First-principles data

Q: What does rev-vdW-DF2 give for scission of surface-bound OC(O)CC(O)O into surface-bound CC(O)O and CO2 on Ir(100) (remark: this method missed its lab check)?
A: The activation barrier from the adsorbed reactant is 1.19 eV.

Q: What does r2SCAN+rVV10//rev-vdW-DF2 give for the reaction MoH2Cp2* → MoH2(Cp)* + (Cp)* on Mo/Si-terminated tetragonal MoSi2(110) (remark: the same calculation in rev-vdW-DF2 missed its lab check)?
A: The activation barrier from the adsorbed reactant is 0.33 eV and the energy of the transition state relative to the gas-phase reactant is -2.51 eV.